At the GFN1-xTB (tight binding) level, GaAlP2 (P-4m2) (-1.6% biaxial strain in the (100) plane) shows a volume per atom of 21.4 A^3/atom. According to PET-OMat-S (machine-learned potential), Ge1 Li2 O6 Te1 (R3) (biaxial ε_∥ = -1.5%, (11-20) plane) has a volume per atom of 9.6 A^3/atom.